Simulation summary

[GGA-PBEsol] Ti2MoGe6 in C222, using the V2MoGe6 cell parameters: Debye temperature derived from elastic moduli = 543.5 K
[r2SCAN meta-GGA] AgCu5 in P2/m: Debye temperature derived from elastic moduli = 312.8 K